Within HSE06-D3//r²SCAN+rVV10, AlMe3 adsorbed on bare β-Si3N4(10-10) (coverage 0.76 per nm², reacted: split into AlCH3 (on N) and 2 × CH3 (on Si), 2 Al-C bonds opened) (remark: not checked against measurements) is found to have a reactive adsorption energy (against half a free Al2Me6 molecule) of -8.02 eV.